First-principles data

Q: What does r²SCAN give for MnCoSb (space group P4/nmm)?
A: The formation energy is -0.17 eV atom⁻¹.

Q: What does GGA-PBE give for NiPtAl (space group C2/m)?
A: The formation energy is -0.73 eV atom⁻¹.

Q: What does r²SCAN give for Sc4NiSb4 (space group P-1)?
A: The formation energy is -1.03 eV atom⁻¹.

Task: estimate the r2SCAN+U result for Lu₂Mn₂O₇ (space group Fd3̄m).
Answer: formation energy -2.89 eV atom⁻¹

Task: estimate the r2SCAN+rVV10 result for UTiO₅ (space group C2/c).
Answer: formation energy -3.32 eV atom⁻¹

Q: What does r²SCAN give for RbPb₂O₄ (space group P2/m)?
A: The formation energy is -1.12 eV atom⁻¹.

Q: What does r2SCAN+D4 give for SCl₄F₂ (space group I4̄)?
A: The formation energy is -0.62 eV atom⁻¹.

Task: estimate the r2SCAN+U result for Rb₂CoCl₆ (space group Fm3̄m).
Answer: formation energy -1.30 eV atom⁻¹